Calculated properties

When layered hexagonal (held flat) GaN with Y on 16.7% of the cation sites (clamped to the wurtzite phase's (0001) plane at -2% biaxial strain, one quasi-random Ga40Y8N48 cell) is calculated with PBEsol (remark: not checked against measurements), the energy relative to the wurtzite film is 497.7 meV per formula unit.